{"formula": "MgCd2Zn3O6", "case": "(10-10) film, about 10 Å thick ({11-20} on the underlying hexagonal axes)", "xc": "HSE06@PBE", "theoretical band-gap energy [eV]": 2.61}
{"formula": "In2GaAl2As5", "sg": "R3m", "case": "(11-20) surface, 6.2 Å film", "xc": "PBEsol", "conduction band minimum below the vacuum level [eV]": 4.83}
{"formula": "fcc titanium (001)", "case": "film thickness 10.3 Å", "expt.": "Ti (P63/mmc): mean surface energy 1.7 J/m²", "xc": "PBEsol", "surface energy σ [J m-2]": 1.77}
{"formula": "tetragonal YSc2N3 (110)", "sg": "I4/mmm", "case": "film thickness 4.6 Å", "xc": "RPBE", "remark": "doubtful: it includes the strain energy of another functional's geometry", "surface energy σ [J m-2]": 0.85}
{"formula": "tin(IV) oxide", "case": "film with its surfaces parallel to the (001) planes, roughly 8 angstroms thick", "xc": "PBE+D3(BJ)", "theoretical Eg^dir [eV]": 0.472}
{"formula": "monoclinic TiMo5 (100)", "sg": "P2/m", "case": "film thickness 10.9 Å", "xc": "PBEsol", "average distance from each atom to its closest neighbor [Å]": 2.592, "film thickness (nucleus to nucleus) [Å]": 9.530, "closest atom–atom distance [Å]": 2.454}
{"formula": "trigonal SnSi4C5", "sg": "P3m1", "case": "neutral tin-site vacancy, 40-atom supercell", "xc": "RPBE", "remark": "doubtful: the moment doesn't fit the electron count, so bands are partly filled on this k-mesh", "total magnetic moment per cell [μB]": 1.125, "largest local magnetic moment (spin contribution) [μB]": 0.562}
{"formula": "YInCl2", "sg": "R3m", "xc": "PET-MAD-S 1.6 (machine-learned potential)", "remark": "doubtful: it includes the strain energy of another functional's geometry", "ΔHf [eV atom⁻¹]": -1.35}
{"formula": "TiMo3S6Se2", "sg": "Cm", "xc": "PBE+D3(BJ)", "mean atomic volume [Å³ per atom]": 17.7}
{"formula": "wurtzite mercury(II) sulfide (11-20)", "case": "film thickness 4.2 Å", "expt.": "HgS (phase not stated): ionisation energy 5.9 eV (photoelectric threshold)", "xc": "PBE", "IP [eV]": 5.61}
{"formula": "hexagonal Hf5ZrN6", "sg": "P-6m2", "xc": "PBEsol", "ΔHf [eV atom⁻¹]": -1.95}
{"formula": "orthorhombic YScB4", "sg": "Pmmm", "xc": "r2SCAN", "mean atomic volume [Å³ per atom]": 11.2}
{"formula": "zinc monoxide", "case": "oxygen-site nitrogen, doped with 6.25% nitrogen", "xc": "r2SCAN", "total magnetic moment per cell [μB]": 1, "largest local magnetic moment (spin contribution) [μB]": 0.324}
{"formula": "rhombohedral Ga5As2Sb3", "sg": "R3m", "case": "gallium-site germanium (site 4 of 5), doped with 6.67% germanium", "xc": "LDA", "density of states within about 0.4 eV of the Fermi energy [states/eV per atom]": 0.163}
{"formula": "monoclinic Hf2V2CN3 (010)", "sg": "C2/m", "case": "film thickness 6.1 Å", "xc": "LDA", "density of states within about 0.2 eV of the Fermi energy [states/eV per atom]": 0.574}
{"formula": "orthorhombic Ba2InBi (110)", "sg": "Amm2", "case": "film thickness 3.6 Å", "xc": "PBE", "density of states within about 0.2 eV of the Fermi energy [states/eV per atom]": 0.842}